First-principles data

compound	space group	system	theory	remark	result
AlB2-type MnB₂	P6/mmm	carbon substitutional on boron, 1/16 substitution	DFT-PBE	-	electronic DOS in a window of about ±0.4 eV centered on the Fermi energy 0.325 states/eV per atom; net spin magnetization integrated over the cell 0.000 μ_B; max. atomic spin moment m_s 2.383 μ_B
C2 Ta1 Zr1	R-3m	tungsten substitutional on tantalum, 6.25% W doping	DFT-PBE	doubtful	electronic DOS in a window of about ±0.4 eV centered on the Fermi energy 0.299 states/eV per atom
Hf2 N6 Ta3 Zr1	P3m1	neutral hafnium-on-tantalum antisite (site 1 of 3), calculated in a cell of 48 atoms	DFT-PBEsol	-	electronic DOS in a window of about ±0.4 eV centered on the Fermi energy 0.296 states/eV per atom
Ge4 Si5 Sn1	R3m	antimony substitutional on germanium (next to 4 Si), 8.33% Sb doping	r2SCAN+rVV10	-	electronic DOS in a window of about ±0.4 eV centered on the Fermi energy 0.164 states/eV per atom
Ag1 Cu2 Sn1	Amm2	-	MS2	-	electronic DOS in a window of about ±0.4 eV centered on the Fermi energy 0.257 states/eV per atom
Cu1 O2 Sn1	-	gallium substitutional on copper in a sheet, 25% Ga doping	DFT-r2SCAN	doubtful: the average over energy may be far from the value at the Fermi level itself, and can even change the other way	electronic DOS in a window of about ±0.4 eV centered on the Fermi energy 0.158 states/eV per atom
TiGeSi	Imm2	-	revPBE	-	electronic DOS in a window of about ±0.4 eV centered on the Fermi energy 0.550 states/eV per atom
Mn2 Ni1 Pt1	I4/mmm	-	DFT-PBEsol	not the ground state	electronic DOS in a window of about ±0.4 eV centered on the Fermi energy 0.599 states/eV per atom; spin polarisation of the electronic states near the Fermi level -17.21 %; max. atomic spin moment m_s 3.672 μ_B
B4 Co1 Fe2 Ni1	Pm	copper substitutional on iron (site 1 of 2), 25% Cu doping	DFT-PBE	-	electronic DOS in a window of about ±0.4 eV centered on the Fermi energy 0.450 states/eV per atom; net spin magnetization integrated over the cell 0.000 μ_B; max. atomic spin moment m_s 0.000 μ_B
Sc2BC2	Fmmm	-	DFT (LDA)	-	electronic DOS in a window of about ±0.4 eV centered on the Fermi energy 0.371 states/eV per atom
L12 TaCo₃	-	scandium substitutional on tantalum, 1/8 substitution	DFT-r2SCAN	-	electronic DOS in a window of about ±0.4 eV centered on the Fermi energy 0.891 states/eV per atom
LaRu2Si2	I4/mmm	-	DFT (LDA)	-	electronic DOS in a window of about ±0.4 eV centered on the Fermi energy 0.496 states/eV per atom
TaVN2	P3	neutral V vacancy (site 3 of 3), 36-atom cell	DFT-PBEsol	-	electronic DOS in a window of about ±0.4 eV centered on the Fermi energy 0.256 states/eV per atom
Ag3 Au1 In1	R3m	mercury substitutional on gold, 25% Hg-doped, under +1.5% (0001) epitaxial strain	DFT-r2SCAN	-	electronic DOS in a window of about ±0.4 eV centered on the Fermi energy 0.290 states/eV per atom
δ-AuSn	P6₃/mmc	aluminum substitutional on tin, 6.25% Al doping	DFT-PBEsol	-	electronic DOS in a window of about ±0.4 eV centered on the Fermi energy 0.308 states/eV per atom
Ni	Fm-3m	neutral Ni vacancy, 27-atom cell	DFT-PBE	-	electronic DOS in a window of about ±0.4 eV centered on the Fermi energy 1.548 states/eV per atom; max. atomic spin moment m_s 0.691 μ_B
Cs1 O4 Se1	I4₁/amd	neutral selenium vacancy, calculated in a cell of 24 atoms	DFT-PBEsol	-	electronic DOS in a window of about ±0.4 eV centered on the Fermi energy 0.551 states/eV per atom
Pt2BiSn	P-6m2	-	DFT-PBE	-	electronic DOS in a window of about ±0.4 eV centered on the Fermi energy 0.454 states/eV per atom
C1 N1 Ta1 Ti1	R3m	neutral nitrogen-on-carbon antisite, calculated in a cell of 28 atoms	r2SCAN+SOC	-	electronic DOS in a window of about ±0.4 eV centered on the Fermi energy 0.331 states/eV per atom
Co2 Nb1	Fd-3m	-	DFT-PBEsol	-	electronic DOS in a window of about ±0.4 eV centered on the Fermi energy 1.509 states/eV per atom
Au7 Cs4 Sn2	R-3m	indium substitutional on gold (6-fold site), 1/14 substitution	DFT-PBEsol	-	electronic DOS in a window of about ±0.4 eV centered on the Fermi energy 0.330 states/eV per atom
Ir1 Ni1 Si2	Pmn2₁	copper substitutional on iridium, 25% Cu doping	DFT-PBEsol	-	electronic DOS in a window of about ±0.4 eV centered on the Fermi energy 0.245 states/eV per atom
PtTe2	P-3m1	Bi substituting for Te, 1 in 18	rev-vdW-DF2	-	electronic DOS in a window of about ±0.4 eV centered on the Fermi energy 0.349 states/eV per atom
Ag1 Mg1	P3m1	-	DFT-PBE	doubtful	electronic DOS in a window of about ±0.4 eV centered on the Fermi energy 0.279 states/eV per atom
tetragonal WSi2	I4/mmm	Nb substituting for W, under -2.4% of biaxial strain in the (001) plane, 1 in 9	DFT-PBE	-	electronic DOS in a window of about ±0.4 eV centered on the Fermi energy 0.183 states/eV per atom
ThCu2	P6/mmm	-	r2SCAN+rVV10	-	electronic DOS in a window of about ±0.4 eV centered on the Fermi energy 0.652 states/eV per atom
Pd	Fm-3m	-	DFT-r2SCAN	doubtful	electronic DOS in a window of about ±0.4 eV centered on the Fermi energy 1.603 states/eV per atom
rocksalt HfN	-	neutral nitrogen vacancy, calculated in a cell of 32 atoms	rev-vdW-DF2	-	electronic DOS in a window of about ±0.4 eV centered on the Fermi energy 0.321 states/eV per atom
Al1 Ga7 Pt4	P-43m	-	DFT-r2SCAN	doubtful	electronic DOS in a window of about ±0.4 eV centered on the Fermi energy 0.312 states/eV per atom
Co6 Ta1 W1	P-6m2	nickel substitutional on cobalt (site 2 of 2), 16.7% Ni-doped, under +0.75% (0001) epitaxial strain	DFT-PBE	-	electronic DOS in a window of about ±0.4 eV centered on the Fermi energy 0.842 states/eV per atom
ZrTiSi4	Amm2	neutral Si vacancy (site 2 of 4), 30-atom cell	DFT-PBEsol	-	electronic DOS in a window of about ±0.4 eV centered on the Fermi energy 0.295 states/eV per atom
C1 I1 Y1	-	isolated sheet	DFT-PBEsol	-	electronic DOS in a window of about ±0.4 eV centered on the Fermi energy 0.259 states/eV per atom